* Ti2MoRh [P4/mmm]: r²SCAN maximum ρλ over the transport axes 14.1 ×10⁻¹⁶ Ω m²
* Cs5H3Br2 [C2/m, #12]: r²SCAN+rVV10 ⟨V_Bader⟩(Cs) 41.5 Å^3, ⟨V_Bader⟩(H) 21.0 Å^3, ⟨V_Bader⟩(Br) 47.1 Å^3
* rubidium manganese oxide Rb3MnO4 [C2, #5]: r²SCAN+U net magnetization 0.14 T
* CuN3 [I41/amd]: HSE theoretical Eg^dir 2.04 eV, theoretical band gap with SOC 2.03 eV; vs measured: CuN3 (I41/a): band gap = 4.17 eV
* calcium manganese silicide CaMn2Si2 [I4/mmm, #139]: r²SCAN electric field gradient Vzz at Ca -0.64 ×10²¹ V/m², asymmetry parameter of the electric field gradient at Ca 0.00, magnitude of e²qQ/h at the Ca site 0.631 MHz, highest nuclear quadrupole resonance frequency of calcium 0.135 MHz, electric field gradient Vzz at Mn 1.25 ×10²¹ V/m², asymmetry parameter of the electric field gradient at Mn 0.00
* Cs2Ag2HfS4 [C222]: r²SCAN+rVV10 shifted to the HSE06 gap n∞ 2.16, ion-clamped dielectric constant 4.68, refractive index n (λ = 589 nm) 2.26, long-wavelength Δn 0.062, optical anisotropy Δn (589 nm) 0.073, νd 16
* lanthanum nickel arsenide LaNiAs2 [P4/nmm, #129]: r²SCAN unscreened Drude plasma energy 3.90 eV, lowest of the three principal unscreened plasma energies 1.84 eV, energy of the lowest-lying plasmon 15.03 eV, plasmonic quality factor −ε1/ε2 at 633 nm 0.21, solar-weighted absorptance of an optically thick sample 43 %, daylight transmission at 10 nm thickness 36 %
* Cs2KLuCl6 [Fm-3m]: r²SCAN+rVV10 energy above the convex hull 6 meV per atom, cohesive energy per atom 4.02 eV/atom, calculated density 3.48 g/cm³
* barium tetrafluoroborate (Ba(BF4)2) [C2/m, #12]: r²SCAN elastic constant C44 25.5 GPa, elastic constant C55 17.9 GPa, elastic constant C66 4.1 GPa, elastic constant C15 15.6 GPa, elastic constant C25 5.2 GPa, elastic constant C35 7.0 GPa
* ScPd2Zn [I4/mmm]: r²SCAN per-atom electron population of the occupied Sc(3d) states 1.9, occupied Sc 3d band center relative to the Fermi level -2.68 eV, per-atom electron population of the occupied Pd(4d) states 9.4, occupied Pd 4d band center relative to the Fermi level -3.63 eV, per-atom electron population of the occupied Zn(3d) states 10, occupied Zn 3d band center relative to the Fermi level -7.50 eV
* Ag2TeSeS2 [Cc, #9]: r²SCAN energy separation ΔE to the next valence band 0.18 eV
* Na2Mg2SbP [P4mm]: HSE theoretical Eg^dir 1.47 eV, theoretical band gap with SOC 1.31 eV, theoretical smallest direct gap including spin–orbit coupling (SOC) 1.31 eV
* intermetallic BaMg3Ag2 [P6/mmm, #191]: r²SCAN per-atom electron population of the occupied Ba(5p) states 6.0, occupied Ba 5p band center relative to the Fermi level -13.93 eV, per-atom electron population of the occupied Ag(4d) states 9.9, occupied Ag 4d band center relative to the Fermi level -5.16 eV
* Sr5As3F [I4/mcm, #140]: HSE theoretical bandgap energy 1.45 eV
* CsGaNpBr6 [P312]: HSE theoretical bandgap energy 1.96 eV
* barium manganese iron phosphide BaMnFeP2 [I-4m2, #119]: HSE theoretical Eg^dir 0.60 eV